Calculations on trigonal RbAgMn₂Br₈ (P-3) with r²SCAN+U+rVV10 yield a magnetisation of 0.26 T and a spin polarisation at Fermi level of 100 %.

With r²SCAN+rVV10, we obtain for C6H16Cl4CoN2 (C2/c) a magnetisation of 0.12 T.

With DFT-r2SCAN, we obtain for tetragonal Sc₅Co₄Pd (P4/mmm) a magnetisation of 0.093 T and a spin polarisation at Fermi level of 30 %.

With DFT-r2SCAN, we obtain for K3Cr2VSe6 (C2/m) a magnetisation of 0.33 T.

With r²SCAN+U, we obtain for triclinic SrCa₇Mn₅Ti₃O₂₃ (P1) a magnetisation of 0.45 T and a spin polarisation at Fermi level of 100 %.

Calculations on trigonal CuZnPdF₆ (P-31c) with DFT-r2SCAN yield a magnetisation of 0.11 T.

Calculations on K2CuF4 (I4/mmm) with DFT-r2SCAN yield a magnetisation of 0.11 T and a spin polarisation at Fermi level of -100 %.

Calculations on tetragonal Ca₈AgN₄ (I4/m) with DFT-r2SCAN yield a magnetisation of 0.034 T and a spin polarisation at Fermi level of 23 %.

Calculations on monoclinic Hf₄NiCuAs₂ (Pm) with DFT-r2SCAN yield a magnetisation of 0.023 T and a spin polarisation at Fermi level of 2 %.

Calculations on cubic ZrTiFe₂ (Fm-3m) with DFT-r2SCAN yield a magnetisation of 0.27 T and a spin polarisation at Fermi level of -27 %.

Calculations on μ-Mo₆Co₇ with DFT-r2SCAN yield a magnetisation of 0.81 T and a spin polarisation at Fermi level of -13 %.

Calculations on tetragonal Cs₃CuF₇ (P4/mbm) with DFT-r2SCAN yield a magnetisation of 0.007 T and a spin polarisation at Fermi level of -36 %.

Calculations on triclinic Fe₉Ti₇O₂₄ (P1) with r²SCAN+U yield a magnetisation of 0.77 T.

Calculations on monoclinic Ba₇Sr₆ (Cm) with DFT-r2SCAN yield a magnetisation of 0.001 T and a spin polarisation at Fermi level of 5 %.

Calculations on orthorhombic rubidium tetrachlorocuprate (Cmce) with r²SCAN+U+rVV10 yield a magnetisation of 0.060 T.

Calculations on CrFe3B2 (Fmm2) with DFT-r2SCAN yield a magnetisation of 1.54 T and a spin polarisation at Fermi level of -27 %.

Calculations on tetragonal UP₂S₆ (P4₂/m) with r²SCAN+rVV10 yield a magnetisation of 0.10 T.

With r²SCAN+rVV10, we obtain for orthorhombic K₃GdP₂ (Ibam) a magnetisation of 0.40 T.

Calculations on tetragonal LaMgSn (P4/nmm) with DFT-r2SCAN yield a magnetisation of 0.12 T and a spin polarisation at Fermi level of 3 %.

Calculations on rhombohedral Ba₆IrPd₂Au (R3) with DFT-r2SCAN yield a magnetisation of 0.012 T and a spin polarisation at Fermi level of -32 %.

Calculations on La4NiS7 (C2/m) with DFT-r2SCAN yield a magnetisation of 0.020 T and a spin polarisation at Fermi level of -56 %.

Calculations on tetragonal La₉In₄ (I4/m) with DFT-r2SCAN yield a magnetisation of 0.023 T and a spin polarisation at Fermi level of -14 %.

With DFT-r2SCAN, we obtain for tetragonal LiEu(SO₄)₂ (P-4n2) a magnetisation of 0.39 T.

Calculations on MnTiSe4 (P2/m) with r²SCAN+rVV10 yield a magnetisation of 0.27 T and a spin polarisation at Fermi level of 76 %.